Simulation summary

## the gas-phase dissociation GaH(NMe3) → Ga(NMe3) + H
B2GP-PLYP-D3(BJ)//ωB97X-D3(BJ) results
remark: not checked against measurements
bond dissociation energy at 0 K: 2.81 eV

## gas-phase CF3CH2CF3 fragmenting into CF3CHCF3 and atomic hydrogen, parent molecule: 1,1,1,3,3,3-hexafluoropropane
PBE0-D3(BJ)//ωB97X-D3(BJ) results
remark: not checked against measurements
bond dissociation energy at 0 K: 4.31 eV

## gas-phase CHF2 fragmenting into CHF and atomic fluorine
r2SCAN-D4//ωB97X-D3(BJ) results
remark: not checked against measurements
bond dissociation energy at 0 K: 5.12 eV

## the gas-phase dissociation CF3CN → CF3 + CN, parent molecule: trifluoroacetonitrile
B2GP-PLYP-D3(BJ)//ωB97X-D3(BJ) results
remark: not checked against measurements
bond dissociation energy at 0 K: 4.92 eV

## the gas-phase dissociation GeMeBr2 → GeBr2 + CH3
PBE0-D3(BJ)//ωB97X-D3(BJ) results
remark: not checked against measurements
bond dissociation energy at 0 K: 1.36 eV

## the gas-phase dissociation MnI(CO)5 → MnI(CO)4 + CO
PBE0-D3(BJ)//ωB97X-D3(BJ) results
remark: not checked against measurements
bond dissociation energy at 0 K: 1.36 eV

## gas-phase dissociation LaCl3(SMe2) → LaCl3 + Me2S
ωB97M-V//ωB97X-D3(BJ) results
remark: not checked against measurements
bond dissociation energy at 0 K: 1.07 eV

## gas-phase dissociation InMe → In + CH3
CCSD(T)//ωB97X-D3(BJ) results
remark: not checked against measurements
bond dissociation energy at 0 K: 2.20 eV

## gas-phase TiHCl fragmenting into TiH and atomic chlorine
CCSD(T)//ωB97X-D3(BJ) results
remark: not checked against measurements
bond dissociation energy at 0 K: 5.01 eV

## bond scission in a free Hf(OH) molecule yielding Hf and OH
r2SCAN-D4//ωB97X-D3(BJ) results
remark: not checked against measurements; an atom's spin-orbit lowering may be too small
bond dissociation energy at 0 K: 5.62 eV

## gas-phase dissociation SiH3(CH2Ph) → SiH2(CH2Ph) + H
B2GP-PLYP-D3(BJ)//ωB97X-D3(BJ) results
remark: not checked against measurements
bond dissociation energy at 0 K: 3.83 eV

## gas-phase dissociation HfCp(NH2) → Hf(NH2) + Cp
r2SCAN-D4//ωB97X-D3(BJ) results
remark: not checked against measurements
bond dissociation energy at 0 K: 4.32 eV

## the gas-phase dissociation TaCl2(OMe) → TaCl2 + OCH3
CCSD(T)//ωB97X-D3(BJ) results
remark: not checked against measurements; a ground state's spin is unsure
bond dissociation energy at 0 K: 5.13 eV

## dissociation of gaseous CF3CH=CF2 into CF3CCF2 and H, parent molecule: 1,1,3,3,3-pentafluoropropene
ωB97M-V//ωB97X-D3(BJ) results
remark: not checked against measurements
bond dissociation energy at 0 K: 5.08 eV

## homolytic Ir–allyl bond cleavage in gas-phase Ir(allyl)
PBE0-D3(BJ)//ωB97X-D3(BJ) results
remark: not checked against measurements; includes a large, rough spin-orbit shift
bond dissociation energy at 0 K: 3.00 eV

## SiO(OH)(g) dissociating to SiO(g) and OH(g)
PBE0-D3(BJ)//ωB97X-D3(BJ) results
remark: not checked against measurements
bond dissociation energy at 0 K: 2.71 eV

## gas-phase WF5(SH) fragmenting into WF4(SH) and atomic fluorine
r2SCAN-D4//ωB97X-D3(BJ) results
remark: not checked against measurements
bond dissociation energy at 0 K: 4.51 eV

## gas-phase WF3(OH) fragmenting into WF2(OH) and atomic fluorine
B2GP-PLYP-D3(BJ)//ωB97X-D3(BJ) results
remark: not checked against measurements; a ground state's spin is unsure
bond dissociation energy at 0 K: 5.55 eV

## gas-phase dissociation SiF(NHMe) → Si(NHMe) + F
CCSD(T)//ωB97X-D3(BJ) results
remark: not checked against measurements
bond dissociation energy at 0 K: 6.31 eV

## gas-phase BH(OH2) fragmenting into B(OH2) and atomic hydrogen
ωB97M-V//ωB97X-D3(BJ) results
remark: not checked against measurements; a structure keeps a stray imaginary mode; the neutral has a lower form
bond dissociation energy at 0 K: 3.66 eV

## gas-phase dissociation AlMe3(CO) → AlMe3 + CO
r2SCAN-D4//ωB97X-D3(BJ) results
remark: not checked against measurements
bond dissociation energy at 0 K: 0.37 eV

## the gas-phase dissociation GeH(OH) → GeH + OH
B2GP-PLYP-D3(BJ)//ωB97X-D3(BJ) results
remark: not checked against measurements
bond dissociation energy at 0 K: 4.28 eV

## Ni(OH)2(g) dissociating to Ni(OH)(g) and OH(g)
B2GP-PLYP-D3(BJ)//ωB97X-D3(BJ) results
remark: not checked against measurements; spin-contaminated; an electronic state is unsure
bond dissociation energy at 0 K: 4.43 eV

## gas-phase dissociation AlCl(NMe3) → Al(NMe3) + Cl
ωB97M-V//ωB97X-D3(BJ) results
remark: not checked against measurements
bond dissociation energy at 0 K: 5.33 eV